Computed values

Task: estimate the r2SCAN+rVV10 result for In₂SnTa₂O₆ (space group C2/m).
Answer: net magnetic moment 0.00 μB per atom

Q: What does r2SCAN give for RhTiSbO₆ (space group P4₂nm)?
A: The net magnetic moment is 0.00 μB per atom.

Q: What does r2SCAN+U give for LiCuO₂ (space group R3̄m)?
A: The net magnetic moment is 0.00 μB per atom.

Task: estimate the r2SCAN result for CsCuS₂ (space group Cmcm).
Answer: net magnetic moment 0.00 μB per atom

Q: What does r2SCANh give for MgZn₃Si₃As₆Se (space group R3)?
A: The net magnetic moment is 0.00 μB per atom.

Task: estimate the r2SCANh result for Rb₂LiTaO₄ (space group Pca2₁).
Answer: net magnetic moment 0.00 μB per atom

Task: estimate the r2SCANh result for Ca₇(CN₂)₃F₈ (space group C2/m).
Answer: net magnetic moment 0.00 μB per atom

Task: estimate the r2SCAN result for Mg₇In₄ (space group P6̄m2).
Answer: net magnetic moment 0.00 μB per atom

Task: estimate the r2SCAN result for ThRuH₂ (space group P6̄m2).
Answer: net magnetic moment 0.00 μB per atom

Q: What does r2SCAN+rVV10 give for TaOCl₃ (space group P4₂/mnm)?
A: The net magnetic moment is 0.00 μB per atom.

Q: What does r2SCAN give for CaNb₂O₄ (space group Pbcm)?
A: The net magnetic moment is 0.00 μB per atom.

Q: What does r2SCAN give for Hf₄Zr₆Rh₉AuPb₂Bi₈ (space group P4̄)?
A: The net magnetic moment is 0.00 μB per atom.

Q: What does r2SCAN give for BaAg₃AuCd (space group P6̄m2)?
A: The net magnetic moment is 0.00 μB per atom.

Task: estimate the r2SCAN result for Y₃CuP₃ (space group P6₃/mmc).
Answer: net magnetic moment 0.00 μB per atom

Q: What does r2SCAN give for scheelite ZrGeO₄?
A: The net magnetic moment is 0.00 μB per atom.

Q: What does r2SCAN give for NaAlF4 (space group Cmcm)?
A: The net magnetic moment is 0.00 μB per atom.